DFT results

Cs2KCr3Te6 (C2/m, no. 12) by r2SCAN+rVV10 (remark: doubtful: it includes the strain energy of another functional's geometry) -> mixing enthalpy with respect to R-3m CsCrTe2 and R-3m KCrTe2 11.21 meV/atom